First-principles data

* amorphous SiO2 surface bearing 4.1 OH groups per nm², reaction O-H* + AlH3(NMe3) → O-AlH2(NMe3)* + H2 (AlH3(NMe3) = trihydrido(trimethylamine)aluminium), 1.45 nm² periodic slab model: r2SCAN+rVV10 (remark: one patch of a glass that a learned potential made; the slab has a lower form) net Bader charge of the reacting O atom at the TS -1.55 e, net Bader charge of the reacting Al atom at the TS 2.40 e
* amorphous HfO2 with 6.7 OH per nm², carrying the product of Ru(tmm)(CO)3 → Ru(tmm)(CO)2* + CO, reaction Ru(tmm)(CO)2* + H2 → Ru(tmm)(CO)2(H2) (which leaves the surface), 1.19 nm² periodic slab model: r2SCAN+rVV10 (remark: one patch of a glass that a learned potential made; the reference surface relaxed to a lower form) net Bader charge of the reacting O atom at the TS -1.28 e, net Bader charge of the reacting Ru atom at the TS 0.85 e